polar orthorhombic (Pca21) ZrO2 with Ba on 6.25% of the cation sites and Nb on 12.5% of the cation sites, stress-free, one quasi-random Zr26Nb4Ba2O64 cell, single domain, axis 1 the long one and 3 along the polarization as counted from fluorite by GGA-PBEsol (remark: not checked against measurements) -> elastic constant C11 292 GPa, elastic constant C22 312 GPa, elastic constant C33 303 GPa, elastic constant C23 105 GPa, elastic constant C13 88 GPa, elastic constant C12 115 GPa
wurtzite ZnO with Sc on 8.33% of the cation sites and compensating vacancies on 4.17% of the cation sites, stress-free, one quasi-random Zn42Sc4O48 cell, single domain by r²SCAN+rVV10 (remark: not checked against measurements) -> elastic constant C11 187 GPa, elastic constant C12 122 GPa, elastic constant C13 101 GPa, elastic constant C33 158 GPa, elastic constant C44 37 GPa
cation-substituted wurtzite AlN with 25 Mg and 25 Zr atoms per 100 cation sites and all dopants in every other cation layer perpendicular to the c axis, stress-free, Al24Mg12Zr12N48 cell, single domain by r²SCAN+rVV10 (remark: not checked against measurements) -> elastic constant C11 268 GPa, elastic constant C12 120 GPa, elastic constant C13 117 GPa, elastic constant C33 197 GPa, elastic constant C44 72 GPa
polar Pca2₁ phase of HfO₂ with 3.12 cat.% La and H on 1.56% of anion sites, stress-free, one quasi-random Hf31LaO63H cell, single domain, axis 1 the long one and 3 along the polarization as counted from fluorite by HSE06 (remark: not checked against measurements) -> elastic constant C11 362 GPa, elastic constant C22 410 GPa, elastic constant C33 401 GPa, elastic constant C23 132 GPa, elastic constant C13 103 GPa, elastic constant C12 140 GPa
polar orthorhombic (Pca21) ZrO₂ with N on 3.12% of the anion sites and Cl on 3.12% of the anion sites, stress-free, Zr32O60N2Cl2 cell, single domain, axis 1 the long one and 3 along the polarization as counted from fluorite by LDA (remark: not checked against measurements) -> elastic constant C11 391 GPa, elastic constant C22 371 GPa, elastic constant C33 360 GPa, elastic constant C23 129 GPa, elastic constant C13 120 GPa, elastic constant C12 161 GPa
polar orthorhombic (Pca21) HfO2 with Sc on 6.25% of the cation sites and P on 6.25% of the cation sites, stress-free, one quasi-random Hf28Sc2P2O64 cell, single domain, axis 1 the long one and 3 along the polarization as counted from fluorite by r²SCAN (remark: not checked against measurements) -> elastic constant C11 262 GPa, elastic constant C22 352 GPa, elastic constant C33 362 GPa, elastic constant C23 131 GPa, elastic constant C13 84 GPa, elastic constant C12 108 GPa
wurtzite ZnO with Al on 4.17% of the cation sites and compensating vacancies on 2.08% of the cation sites, stress-free, one quasi-random Zn45Al2O48 cell, single domain by r²SCAN+rVV10 (remark: not checked against measurements) -> elastic constant C11 202 GPa, elastic constant C12 125 GPa, elastic constant C13 109 GPa, elastic constant C33 209 GPa, elastic constant C44 36 GPa
wurtzite ZnO:Y with 4.17% cation-site substitution and 2.08% of cation sites vacant for charge compensation, stress-free, one quasi-random Zn45Y2O48 cell, single domain by LDA (remark: not checked against measurements) -> elastic constant C11 199 GPa, elastic constant C12 123 GPa, elastic constant C13 110 GPa, elastic constant C33 222 GPa, elastic constant C44 36 GPa
ZnS (wurtzite), Mg content 4.17% of cation sites, stress-free, one quasi-random Zn46Mg2S48 cell, single domain by r²SCAN+rVV10 (remark: not checked against measurements) -> elastic constant C11 127 GPa, elastic constant C12 62 GPa, elastic constant C13 48 GPa, elastic constant C33 152 GPa, elastic constant C44 28 GPa
ZrO₂ (polar orthorhombic, No. 29) doped with Ga and V on 3.12% and 3.12% of the cation sites respectively, stress-free, one quasi-random Zr30GaVO64 cell, single domain, axis 1 the long one and 3 along the polarization as counted from fluorite by r²SCAN (remark: not checked against measurements) -> elastic constant C11 285 GPa, elastic constant C22 370 GPa, elastic constant C33 374 GPa, elastic constant C23 125 GPa, elastic constant C13 86 GPa, elastic constant C12 111 GPa
polar orthorhombic HfO₂ (space group 29) with cation-site Na at 6.25% and compensating O vacancies on 4.69% of the O sublattice, stress-free, one quasi-random Hf30Na2O61 cell, single domain, axis 1 the long one and 3 along the polarization as counted from fluorite by HSE06 (remark: not checked against measurements; the polar phase is strongly distorted) -> elastic constant C11 280 GPa, elastic constant C22 388 GPa, elastic constant C33 399 GPa, elastic constant C23 132 GPa, elastic constant C13 92 GPa, elastic constant C12 127 GPa
Al₀.₆₇Sc₀.₃₃N (wurtzite), Mg content 2.08% and Si content 2.08% of cation sites, stress-free, one quasi-random Al30Sc16SiMgN48 cell, single domain by GGA-PBEsol (remark: not checked against measurements) -> elastic constant C11 293 GPa, elastic constant C12 146 GPa, elastic constant C13 131 GPa, elastic constant C33 185 GPa, elastic constant C44 96 GPa